## bare W(110) versus amorphous SiO2 with 4.1 OH per nm², initial uptake of HfCl4 after the inhibitor 1,3-diisopropylimidazol-2-ylidene (100 Pa; a layer with a one-molecule gap in each cell wherever it stays, which leaves SiO2 with none), precursor at 10 Pa
transition-state theory on r2SCAN+rVV10 (no better than guessing on published processes) results
remark: this method missed its lab check on sticking probabilities; first steps on ideal surfaces, not a film's selectivity; one patch of a glass that a learned potential made; the slab has a lower form; this approach missed its lab check on selectivity; uptake on SiO2 may be too high; uptake on W(110) may be too high
log10 of the uptake rate on W(110) over that on SiO2 (150 °C): 0.0
log10 of the uptake rate on W(110) over that on SiO2 (250 °C): 0.0
log10 of the uptake rate on W(110) over that on SiO2 (350 °C): 0.0